AgZrF6 (space group P-1) was studied in HSE06 hybrid DFT, where its high-frequency dielectric constant equals 2.43, its index of refraction equals 1.56, its birefringence equals 0.140, its reflectance R (hν < E_g) equals 0.048 and its high-frequency polarizability α_∞ equals 9.55 Å³ per formula unit.